r²SCAN-D4//ωB97X-D3(BJ) predicts that the gas-phase protolysis Ir(EtCp)(cod) + CH3OH → Ir(CH3O)(cod) + EtCpH (EtCpH: 1-ethylcyclopentadiene, cod: 1,5-cyclooctadiene) (remark: the same calculation in ωB97M-V missed its lab check on activation energies; the saddle lies below the separated products; part of the path wasn't followed, so the barrier may be higher) has a ΔH‡ (298 K, singlet path, vs. separated reactants) of 70.3 kJ mol⁻¹.

optB86b-vdW gives HfSe$_{2}$ on GaSe (antiparallel heterobilayer, AbbA CbA stacking) (registry given bottom first, anions in caps, strained to a shared lattice constant a) (remark: not checked against measurements) a change in electrostatic potential from the bottom vacuum to the top vacuum of -46.5 mV, an in-plane rigid-layer mode frequency of 14.9 cm-1 and a wavenumber of the rigid-layer breathing mode of 26.4 cm-1.

optB88-vdW//r²SCAN+rVV10 gives the reaction O-[C3H9Si]* + Ru(EtCp)2 → O-Ru(EtCp)* + [C3H9Si]EtCp (Ru(EtCp)2 = bis(ethylcyclopentadienyl)ruthenium) at a full inhibitor layer of (dimethylamino)trimethylsilane (bound by SiMe3(NMe2) + H* → SiC3H9* + C2H7N; 3.4 per nm²) on amorphous InGaZnO$_{4}$ film surface with an areal OH density of 6.9/nm² (1.16 nm² surface unit cell) (remark: not checked against measurements; crowded by its periodic images; from a constrained structure, not a true saddle; one patch of a glass that a learned potential made; the slab has a lower form) an energy barrier with respect to the adsorbed state of 6.15 eV.

ωB97M-V/SMD//B3LYP-D4 with 12 explicit outer waters predicts that [TeOF$_{5}$(OH)]²⁻(aq) (pentagonal-bipyramidal geometry, singlet state) has a total IAO charge on the outer water molecules of -0.30 e.

r²SCAN + T-matrix and Boltzmann transport predicts that a Zr substitutional (Zr$_{Si}$) in elemental silicon (neutral charge state, relaxed off-site Zr, defect density 1e20 cm^-3) (remark: this method missed its lab check) has an avg. phonon-defect relaxation rate 1/τ$_{def}$ (f = 1 THz) of 0.39 ns⁻¹, an avg. phonon-defect relaxation rate 1/τ$_{def}$ (f = 1.5 THz) of 2.7 ns⁻¹, an avg. phonon-defect relaxation rate 1/τ$_{def}$ (f = 2 THz) of 20 ns⁻¹, an avg. phonon-defect relaxation rate 1/τ$_{def}$ (f = 3 THz) of 260 ns⁻¹, an avg. phonon-defect relaxation rate 1/τ$_{def}$ (f = 4 THz) of 200 ns⁻¹ and an avg. phonon-defect relaxation rate 1/τ$_{def}$ (f = 6 THz) of 150 ns⁻¹.

harmonic transition-state theory on r²SCAN+rVV10//rev-vdW-DF2 predicts that the reaction Al(CH3CH(CH2)CH3)(CH3)* → Al(CH3)* + CH3CH(CH2)CH3* on Al-terminated γ-TiAl(110) (remark: the same calculation in rev-vdW-DF2 missed its lab check on barriers; no saddle, as the path falls straight to the products; the slab's lower magnetic state isn't used) has a log10(k$_{f}$/s⁻¹) at 200 °C of 12.0, a log10(k$_{f}$/s⁻¹) at 300 °C of 12.2, a log10(k$_{f}$/s⁻¹) at 400 °C of 12.3 and a log10 of the reverse rate coefficient in s⁻¹ per surface site at 300 °C, for unit coverages of the reacting species of 11.0.

scalar-relativistic LDA gives a neutral Te atom interacting with a neutral I atom in vacuum (classical trajectories on the repulsive branch of the lowest potential curve found, at the stated c.m. energy) (remark: not checked against measurements) a transport cross section at 100 eV of 6.05 Å², a transport cross section at 300 eV of 3.82 Å², a transport cross section at 1000 eV of 2.15 Å² and a transport cross section at 3000 eV of 1.14 Å².

rev-vdW-DF2 predicts that SiH$_{3}$SiH$_{2}$SiH$_{2}$ dissociation into SiH$_{3}$SiH$_{2}$ and SiH$_{2}$ on the Si-terminated (011) surface of IrSi (lattice axes b < a < c) (remark: a lower path, on which other bonds change too, may exist) has a d(Si–Si) at the saddle point for the bond being cleaved of 3.30 Å, a magnitude of the TS imaginary frequency with the slab atoms held fixed of 140 cm-1, a Q$_{ads}$^TS (Bader, net) of 0.82 e and a ΔZPE‡ (forward) of -0.02 eV.

PBE0-D3(BJ)//ωB97X-D3(BJ) gives gaseous Ni(iPr-amd)⁻ (singlet, rearranged, anion of: (N,N'-diisopropylacetamidinato)nickel) (remark: lacks the spin-orbit correction) an E(triplet) − E(singlet) of 0.06 eV.

r²SCAN+rVV10 predicts that the reaction Hf-O + CH3OH → Hf-OCH3 + H-O of one molecule with one Hf-O bond in a-HfO$_{2}$ (for a single typical 2.17 Å bond, target Hf 7-fold coordinated by O, leaving O 4-fold by Hf at 101°, 106° and 130° to the bond) (remark: a learned potential made the glass) has a calculated E$_{LUMO}$ − E$_{HOMO}$ at Γ for the starting cell without the molecule of 4.43 eV and a calculated E$_{g}$(Γ) of the cell in the reactant complex of 4.34 eV.

r²SCAN with a full core hole predicts that an O atom (of a hydroxyl; neighbours Ga at 1.92 Å (which has 5 O), In at 2.14 Å (6 O), In at 2.25 Å (6 O); H at 1.021 Å; 1.02 Å from the defect) at interstitial H (charge +1; as a hydroxyl; nearest metals Ga at 2.4 Å, In at 2.5 Å, Ga at 2.5 Å, In at 2.5 Å and In at 2.6 Å) in indium gallium oxide (amorphous, 3 In per 1 Ga) (broadened by 1 eV, energy scale aligned to the experimental peak of ZnO) (remark: not checked against measurements; a learned potential made the glass; the structure isn't a minimum in HSE06) has an O K-edge absorption cross section at the 1st of 4 peaks of 0.72 Mb, an oxygen K-edge photoabsorption cross section at peak 2 of 4 of 1.26 Mb, an O K-edge NEXAFS cross section at the 3rd of 4 maxima of 0.47 Mb and an O K-edge XAS peak cross-section (peak 4 of 4) of 0.51 Mb.

harmonic transition-state theory on optB88-vdW//rev-vdW-DF2 gives the reaction CH3C(C)CC(CH2)CH2* + O* → CH3C(C)CC(CH)CH2* + OH* on Ru(10-15) (remark: the same calculation in rev-vdW-DF2 missed its lab check on barriers) a lg(k$_{f}$/s⁻¹) at 200 °C, site-normalised, unit coverages of -2.5, a lg(k$_{f}$/s⁻¹) at 300 °C, site-normalised, unit coverages of 0.3, a lg(k$_{f}$/s⁻¹) at 400 °C, site-normalised, unit coverages of 2.3 and a log10 of the reverse rate coefficient in s⁻¹ per surface site at 300 °C, for unit coverages of the reacting species of 2.7.

r²SCAN+rVV10 gives La-doped monoclinic ZrO$_{2}$ (P21/c) with 6.25% of cation sites doped, charge-compensating O vacancies on 1.56% of O sites and uncompensated O vacancies on a further 3.12% (fully relaxed, single Zr$_{30}$La$_{2}$O$_{61}$ SQS) a mean atomic charge of La from Bader analysis of 2.04 e, a mean atomic charge of Zr from Bader analysis of 2.60 e and a mean atomic charge of O from Bader analysis of -1.35 e.

B3LYP-D4/C-PCM predicts that the first intermediate in the aqueous cleavage of the Ge-Ge bond of GeHF2-GeH3 (a cluster model of germanium) by HF (3 further explicit waters, etchant at 1 mol/L, associative path; at this point: adduct) has a length of the Ge–Ge bond to the leaving group of 2.435 Å.

DD-PBE0 on r²SCAN geometries gives an interstitial Pb solute atom in organically modified silicate glass (SiCOH) with two methyl groups to every three Si (Fermi level in the centre of the gap) (remark: not checked against measurements; the glass is a bond-switching model; a higher charge may be more stable) a most stable charge state of 1 e.

r²SCAN gives interstitial W in zinc-blende GaAs (F-43m) (in its lowest form at each charge) a transition level ε(2+/1+) measured from the VBM of 0.25 eV, a pressure coefficient of the (+2/+1) transition level relative to the valence band maximum of -21 meV/GPa and a pressure derivative of the (+2/+1) level depth below the conduction-band minimum of 132 meV/GPa.

r²SCAN gives a Li–O defect pair (Li$_{Al}$–O$_{N}$) in aluminium nitride (most stable configuration of each charge state) (remark: not checked against measurements) a P$_{min}$ (q = 0), lowest principal value of the elastic dipole tensor P$_{ij}$ (P > 0 for expansion) of -2.1 eV, an intermediate eigenvalue of the elastic dipole tensor in charge state 0 (positive for lattice expansion) of 3.6 eV and a highest principal component of the elastic dipole tensor, P$_{max}$ (charge state 0, positive for expansion of the host) of 4.7 eV.

ωB97M-V//r²SCAN+rVV10 predicts that MoOF4 adsorbed on amorphous Al2O3 with 7.2 OH per nm² (1.11 nm² cell) (remark: not checked against measurements; one patch of a glass that a learned potential made; the reference surface relaxed to a lower form; the slab has a lower form) has an energy change on adsorption of the intact molecule (negative if bound) of -2.03 eV.

DD-RSH-CAM predicts that substitutional Cl on the S site (Cl$_{S}$) in 3R-moly disulfide (R3m) (Wyckoff 3a site, 3-fold coordinated by Mo, mean neighbour distance 2.40 Å) (remark: a charge may not be stable; this method missed its lab check) has a transition level ε(0/1-) measured from the VBM of 1.27 eV and a transition level ε(0/1-) measured down from the CBM of 0.11 eV.

PBEsol predicts that antipolar orthorhombic (Pbca) HfO2 with Mg on 3.12% of the cation sites and compensating vacancies on 1.56% of the O sites (clamped to the polar phase's (111) plane at +1% biaxial strain, in its own lowest orientation, one quasi-random Hf31MgO63 cell) (remark: not checked against measurements) has a minimum pseudocubic lattice parameter of 5.024 Å, a median of the three pseudocubic lattice parameters of 5.071 Å and a longest pseudocubic lattice parameter of 5.245 Å.

r²SCAN predicts that an O vacancy with added NH near the interface of amorphous SiO2 on amorphous InGaZnO4 (5.6 Å into the amorphous SiO2 from interface 1) (remark: one site in one model; the same calculation in HSE06 missed its lab check) has an ε(+1/0) − E$_{VBM}$, a-InGaZnO$_{4}$ of 0.46 eV.

r²SCAN+rVV10 predicts that polar o-ZrO$_{2}$ with 6.25% of the cations replaced by Gd and 1.56% of the O sites left vacant as compensation ((001) film, 0% epitaxial strain, one Zr$_{30}$Gd$_{2}$O$_{63}$ SQS supercell) has a calculated density of 6.123 g/cm^3 and an effective polar phonon frequency of 289 cm-1.

PW6B95-D3(BJ)//ωB97X-D3(BJ) predicts that the reactant complex (RC) for PtCl2(CO)2 + (CH3)3CNH2 → Pt((CH3)3CNH)Cl(CO)2 + HCl (protolysis, gas phase) (calculated as a singlet) (remark: not checked against measurements) has a H$_{rel}$ (298 K, separated reactants as zero) of -30.3 kJ mol⁻¹.

r²SCAN-D4/SMD//B3LYP-D4 with no outer waters gives the aqueous conversion of [ScF5(H2O)]²⁻ (octahedral, singlet) to [ScF5]²⁻ (trigonal bipyramidal, singlet) (balanced by liquid water) (remark: not checked against measurements) a ΔG°(25 °C) of 2.4 kJ mol⁻¹.

PBEsol gives Pt$_{2}$CuAl (P4/mmm) a cell parameter a of 3.939 Å and a c of 3.509 Å.

PBE0-D3(BJ)/SMD//B3LYP-D4 predicts that the aqueous cleavage of the Si-O bond of Si(OH)2-O in the ring Si(OH)2O(SiH2O)3 (a cluster model of SiO2) by water (helped by H3PO4) (3 added explicit waters, c(etchant) = 1 mol/L, along the associative path) (remark: this method missed its lab check) has a G$_{rel}$ of the reactant complex (RC) at 25 °C, with the infinitely separated reactants set to zero of 15.7 kJ mol⁻¹, a relative Gibbs energy of intermediate 1 (adduct, 25 °C, separated reactants = 0) of 86.7 kJ mol⁻¹, a Gibbs free energy change from the separated reactants to the second intermediate, an adduct, at 25 °C of 92.4 kJ mol⁻¹, a Gibbs free energy of TS3 (Si-O bond cleavage) relative to the separated reactants at 25 °C of 94.5 kJ mol⁻¹ and a relative free energy of the product complex (PC) at 25 °C, with the sum of the isolated reactants set to zero of 19.2 kJ mol⁻¹.

B2GP-PLYP-D3(BJ)//ωB97X-D3(BJ) predicts that the Cl-loss channel forming HfCl$_{2}$(O$_{2}$CH)⁻ in DEA to gaseous HfCl$_{3}$(O$_{2}$CH) (remark: not checked against measurements) has a 0 K thermochemical threshold energy of 4.02 eV.

optB88-vdW//rev-vdW-DF2 predicts that IrCl(CO)$_{3}$* + O* -> IrCl(CO)$_{2}$* + CO$_{2}$* on Ir (111) (remark: this method puts whole depositions too far uphill) has an energy of reaction with all species adsorbed separately of 0.14 eV.

ωB97M-V/C-PCM//B3LYP-D4 predicts that silicon–carbon bond scission by the OH⁻ ion in water for SiC or SiCO modeled as the cluster Si(CH$_{2}$SiH$_{3}$)F$_{2}$-CH$_{2}$SiH$_{3}$ (3 added explicit waters, c(etchant) = 1 mol/L, along the associative path) (remark: this method missed its lab check; the change with temperature is unreliable) has a log10 of the per-bond transition state theory rate in s⁻¹ at 80 °C in 1 M etchant of -4.7.

r²SCAN ΔSCF on r²SCAN+rVV10 geometries gives a C atom (bonded to 3 H and C; one of 2 alike) of intact adsorbed SiMe3(NEt2) on bare Mo(110) slab (coverage 0.89 × 10¹⁴ cm⁻²) (remark: not checked against measurements; the hole is probably overscreened in this small cell; a charge-transfer final state, so the main line may lie higher) a core-level C 1s binding-energy shift (relative to C bonded to 3 H and C in gaseous SiMe3(NEt2), after adding the adsorbate-free surface's work function) of -0.03 eV and a final-state (screening) part of the C 1s shift (relative to C bonded to 3 H and C in gaseous SiMe3(NEt2), after adding the adsorbate-free surface's work function) of -1.81 eV.

ωB97M-V/SMD//B3LYP-D4 predicts that the Si-Si cleavage reaction between F⁻(aq) and the Si(SiH$_{3}$)(OH)$_{2}$-SiH$_{3}$ cluster model of silicon (3 added explicit waters, c(etchant) = 1 mol/L, along the associative path) (remark: this method missed its lab check) has a G$_{rel}$ of the reactant complex (RC) at 25 °C, with the infinitely separated reactants set to zero of 16.5 kJ mol⁻¹, a Gibbs free energy change at 25 °C from the separated reactants to transition state 1 (Si-F bond-forming step) of 39.1 kJ mol⁻¹, a relative Gibbs energy of intermediate 1 (adduct, 25 °C, separated reactants = 0) of 26.0 kJ mol⁻¹, a ΔG(TS2, Si–Si cleavage) vs. separated reactants at 25 °C of 42.4 kJ mol⁻¹, a ΔG(IM2) relative to isolated reactants (bond cleaved, new group on central atom, T = 25 °C) of 21.9 kJ mol⁻¹ and a Gibbs energy ΔG of transition state 3 (hydrogen transfer step) with respect to infinitely separated reactants at 25 °C of 24.2 kJ mol⁻¹.

transition-state theory on optB88-vdW//r²SCAN+rVV10 (no better than guessing on published processes) predicts that the initial uptake of trimethylaluminium after the inhibitor (dimethylamino)trimethylsilane (100 Pa; a full layer wherever it stays) on clean Ru(0001) compared with amorphous Al$_{2}$O$_{3}$ with an OH density of 7.2 nm⁻² (under 10 Pa of precursor) (remark: r2SCAN+rVV10 missed its lab check on sticking probabilities; first steps on ideal surfaces, not a film's selectivity; one patch of a glass that a learned potential made; the limits are for a further step that takes 1 s or no time; the slab has a lower form; this approach missed its lab check on selectivity; uptake on Ru(0001) is rough) has a lower bound on log10(r$_{uptake}$ on Ru(0001) / r$_{uptake}$ on Al$_{2}$O$_{3}$) at 150 °C of 1.2 and an upper limit of the common logarithm of the uptake rate on Ru(0001) divided by that on Al$_{2}$O$_{3}$, 150 °C of 2.3.